We ran binary-encounter-Bethe (BEB) theory on G0W0 levels//ωB97X-D3(BJ) on gaseous MnO3Cl (name: chlorotrioxomanganese) (remark: not checked against measurements) and found that its total EI cross section (200 eV) is 9.12 Å², its total EI cross section (500 eV) is 5.79 Å² and its total EI cross section (1000 eV) is 3.63 Å².
We ran binary-encounter-Bethe (BEB) theory on G0W0 levels//ωB97X-D3(BJ) on gaseous GaF3(NHMe2) (name: (dimethylamine)trifluorogallium) (remark: not checked against measurements) and found that its total EI cross section (200 eV) is 12.4 Å², its total EI cross section (500 eV) is 8.03 Å² and its total EI cross section (1000 eV) is 5.11 Å².
We ran binary-encounter-Bethe (BEB) theory on G0W0 levels//ωB97X-D3(BJ) on gaseous PF3 (name: phosphorus trifluoride) (remark: not checked against measurements) and found that its total EI cross section (200 eV) is 5.45 Å², its total EI cross section (500 eV) is 3.57 Å² and its total EI cross section (1000 eV) is 2.27 Å².